Simulation summary

[r²SCAN] tetragonal U2NiC3 (P4/nmm): E_f = -0.21 eV per atom
[r²SCAN] tetragonal WMo2Si6 (I4/mmm): E_f = -0.42 eV per atom